Computed values

At the LAK on r2SCAN geometries level, a Ga atom (bonded to 4 O at 1.80 to 1.88 Å) in amorphous InGaZnO4 with a low mass density of 5.53 g cm⁻³ (defect-free, quenched sample 6) (remark: such values missed their lab check; a learned potential made the glass) shows a gallium-71 quadrupolar coupling C_Q of 13.6 MHz.
At the r²SCAN level, a Ga atom (bonded to 4 O at 1.84 to 1.91 Å) in a-In–Ga–Zn–O with cation ratio In:Ga:Zn = 2:2:1 (defect-free, quenched sample 2) (remark: such values missed their lab check; a learned potential made the glass) shows a gallium-71 quadrupolar coupling C_Q of 15.8 MHz and an asymmetry parameter η of the electric field gradient tensor of 0.67.
According to HSE06 on r2SCAN geometries, a Ga atom (bonded to 4 O; 3.27 Å from the defect) at an O vacancy holding two H (charge +2; as one H on metal and a hydroxyl; the missing O was bonded to 1 Ga and 2 Zn; nearest metals Ga at 1.8 Å, Zn at 1.9 Å, Zn at 2.9 Å, Ga at 3.3 Å and Zn at 3.4 Å) in a-In–Ga–Zn–O with cation ratio In:Ga:Zn = 1:1:4 (remark: such values missed their lab check; a learned potential made the glass) has a gallium-71 quadrupolar coupling C_Q of -8.9 MHz.
According to HSE06 on r2SCAN geometries, a Ga atom (neighbours O at 1.88, 1.92, 1.97 and 1.98 Å; H at 1.78 Å; nearest metal Zn at 3.04 Å; 1.78 Å from the defect) at interstitial H (charge -1; as H on metal; nearest metals Ga at 1.8 Å, In at 2.0 Å, Zn at 2.5 Å, In at 3.1 Å and Ga at 3.2 Å) in a-In–Ga–Zn–O with cation ratio In:Ga:Zn = 2:1:1 (remark: such values missed their lab check; a learned potential made the glass; usually not the lowest form at this charge; the sign means little, as η is near 1) has a gallium-71 quadrupolar coupling C_Q of -2.9 MHz and an asymmetry parameter η of the electric field gradient tensor of 0.94.